Formula; System; Theory; Remark; O 1s chemical shift in binding energy, referenced to the average of all O sites in the defect-free film [eV]
melt-quenched amorphous InGaZnO4 (quench rate 270 K/ps); "O atom (of a hydroxyl; neighbours Zn at 2.05 Å (which has 4 O), In at 2.22 Å (5 O), In at 2.25 Å (6 O); H at 0.966 Å; 0.97 Å from the defect) at interstitial H (charge +1; as a hydroxyl; nearest metals Zn at 2.5 Å, In at 2.8 Å, In at 2.8 Å, Ga at 3.0 Å and In at 3.1 Å)"; r2SCAN ΔSCF; "a learned potential made the glass; without the cell's charged background, about 0.2 eV higher per unit of positive charge"; 1.81